Simulation summary

According to PBE+U, monoclinic LiTl$_{2}$VF$_{6}$ (C2/c) has an average volume per atom of 15.5 Å^3/atom.